{"formula": "Pt", "sg": "Fm-3m", "case": "step edge parallel to [010] between (100) terraces, not reconstructed, height of one monolayer", "xc": "RPBE on rescaled PBEsol geometries", "remark": "not checked against measurements; not resolved from the numerical error", "step interaction parameter A (E_int/L = A/w² for step length L and terrace width w) [meV Å]": 455}
{"formula": "CoSi2", "case": "open step along [11-2] on the (111) surface, fluorite structure, unreconstructed, one layer high", "xc": "LDA on rescaled PBEsol geometries", "remark": "not checked against measurements; not resolved from the numerical error", "step interaction parameter A (E_int/L = A/w² for step length L and terrace width w) [meV Å]": 411}